Compound  System  Functional  Remark  Result
InGaZnO4 with an amorphous structure  O atom (of those within 4 Å) whose 1s level changes most at interstitial H (charge -1)  HSE06 on r2SCAN geometries  such values missed their lab check; a learned potential made the glass; some sites aren't minima in HSE06; some sites include a lasting rearrangement of the glass; most sites probably have a lower form  mean magnitude of the ¹⁷O quadrupolar coupling constant C_Q over 63 sites 3.70 MHz; smallest magnitude of C_Q = e²qQ/h for ¹⁷O among 63 sites 1.21 MHz; max abs(C_Q) of ¹⁷O over 63 sites 6.31 MHz; site-to-site variation in the absolute ¹⁷O quadrupole coupling constant C_Q (1σ, 63 sites) 1.39 MHz; average absolute ¹⁷O quadrupole coupling constant C_Q for the 3 sites where O is bonded to 2 Ga and 1 Zn 5.38 MHz; average absolute ¹⁷O quadrupole coupling constant C_Q for the 4 sites where O is bonded to 1 Ga and 2 Zn 3.86 MHz
RuO4 adsorbed on α-cristobalite SiO2(101) with 4.9 Si-CH3 per nm²  coverage 0.61 per nm², intact  ωB97M-V//r2SCAN+rVV10  not checked against measurements; at best metastable, as a reacted form is lower in r2SCAN+rVV10  E_ads (negative for stable adsorption) -0.33 eV